First-principles data

With r2SCAN, we obtain for a (100) film of CaBi2F8 (about 8 Å thick (on the ordered crystal's own axes)) a calculated bandgap of 5.0 eV.